Simulation summary

Crystal; Space group; System; Functional; Remark; Surface energy σ [J/m^2]
hcp Ru; P63/mmc; (10-10) surface, 14.0 Å film; PBE; doubtful: it includes the strain energy of another functional's geometry; 3.0